Computed values

We ran r²SCAN+D3(BJ) on AlSbSe3 (C2/m) (remark: without LO-TO splitting) and found that its highest zone-center phonon frequency is 383 cm⁻¹.